Task: estimate the LC-ωPBE-D3(BJ)/SMD//B3LYP-D4 result for the aqueous cleavage of the Si-Cl bond of Si(OSiH3)2(OH)-Cl (a cluster model of SiO2 with leftover Cl) by F⁻ (3 further explicit waters, etchant at 1 mol/L, associative path) (remark: this method missed its lab check).
Answer: G_rel of the reactant complex (RC) at 25 °C, with the infinitely separated reactants set to zero 24.4 kJ mol⁻¹, ΔG‡(TS1) vs. separated reactants (Si–F formation, 25 °C) 36.1 kJ mol⁻¹, ΔG(separated reactants → intermediate adduct) at 25 °C 1.4 kJ mol⁻¹, Gibbs free energy of TS2 (Si–Cl bond cleavage) relative to the separated reactants at 25 °C 9.4 kJ mol⁻¹ and relative free energy of the product complex (PC) at 25 °C, with the sum of the isolated reactants set to zero -40.2 kJ mol⁻¹

Task: estimate the RPBE-D3//r2SCAN+rVV10 result for adsorbed N₂H₄ on amorphous Al₂O₃ at an OH coverage of 7.2 groups per nm² (coverage 0.90 per nm², intact) (remark: not checked against measurements; one small patch, and a learned potential made the glass; the surface is metastable, as it has a lower form).
Answer: adsorption energy, negative when adsorption is favourable -1.37 eV

Task: estimate the r2SCAN-D4//ωB97X-D3(BJ) result for the gas-phase RuCl₂(CO)₃···AlH₃ adduct formed prior to ligand exchange to RuHCl(CO)₃ and AlH₂Cl (singlet) (remark: not checked against measurements).
Answer: enthalpy relative to the separated reactants at 298 K -63.1 kJ mol⁻¹

Q: What does RPBE//rev-vdW-DF2 give for a cod adlayer on Pt(111) (1.69 nm² cell, cod: 1,5-cyclooctadiene) (remark: not checked against measurements; lies above a mixture of thinner and denser layers in rev-vdW-DF2)?
A: The mean adsorption energy per adsorbate at 2.4 per nm² (negative values mean binding) is -0.16 eV.

Q: What does RPBE give for an ordered alloy with Y on 1 of 6 Al sites in AlN (P63mc) (wurtzite structure, neutral Al5YN6 cell of symmetry P31m, in shear on (10-10) along [-12-10], other stresses relaxed)?
A: The true shear stress τ at γ = 1.4% is 1.22 GPa, the true shear stress τ at γ = 3.5% is 3.01 GPa, the true shear stress τ at γ = 7% is 5.86 GPa, the true shear stress τ at γ = 10.5% is 8.42 GPa, the true shear stress τ at γ = 14% is 10.6 GPa and the true shear stress τ at γ = 17.5% is 12.2 GPa.

Q: What does r2SCAN+rVV10 give for anatase TiO2 with 1 Er for Ti and 1 F for O in 8 formula units (lowest arrangement found, stress-free) (remark: this method missed its lab check; these methods wrongly put other TiO2 phases below rutile)?
A: The total energy with respect to the rutile phase is -18.1 meV per formula unit.

Q: What does PBE0-D3(BJ) give for the gas-phase reaction Hf(NMe2)3(OiPr) → Hf(NMe2)3 + OiPr (remark: not checked against measurements)?
A: The DH_298 (bond dissociation enthalpy) is 491.2 kJ mol⁻¹ and the ΔS_rxn at 298 K and 1 bar is 173 J/(mol K).

Q: What does r2SCAN give for CaPd₃O₄ (Pm3̄n, cubic) (r2SCAN structure) (remark: it has a gap, or nearly one, in some functional, so may be no metal)?
A: The ρ₀λ figure of merit in the constant-mean-free-path approximation is 109 ×10⁻¹⁶ Ω m².